DFT results

| Formula | Case | Functional | Remark | Adsorption energy E_ads before reaction (negative = exothermic) [eV] | Relative energy of the product (separated reactants = 0) [eV] |
|---|---|---|---|---|---|
| (100) silicon with a 2×1 dimer reconstruction and every dimer atom singly H-terminated | etch step (*Si)2(*SiH)CH + HCl(g) → (*Si)(*SiH)CH2 + *SiCl (HCl breaking the C-Si back bond; C in place of the reacting Si atom), 1.18 nm² cell | HSE06-D3(BJ)//r²SCAN+rVV10 with a ωB97M-V cluster correction | not checked against measurements | -0.24 | -0.38 |